DFT results

ZrHfSnSrO6 (R3m); PBE; calculated band gap 3.31 eV
ordered Hf0.25Zr0.75O2 (P-42m), +2% biaxial strain parallel to (001); HSE06@PBE; calculated band gap 5.76 eV
NbZrPb2O6 (P4/mmm), at 9 gigapascals; PBE; calculated band gap 0.00 eV
TiZrSr2O6 (Amm2), at 6 gigapascals; LDA+U; calculated band gap 2.78 eV
Bi4SnTe7 (P-3m1), +3.6% equibiaxial strain in (0001), other strain components zero; HSE06@PBE (remark: doubtful: the step to a band edge, which was taken from another method's bands, may not hold here); calculated band gap 0.52 eV
vanadium diselenide (Pa-3), at 3 gigapascals; PBEsol; calculated band gap 0.00 eV
cesium sodium yttrium chloride (Fm-3m); PBEsol; calculated band gap 5.04 eV
Na2VNbO6 (Fm-3m); B3LYP; calculated band gap 2.12 eV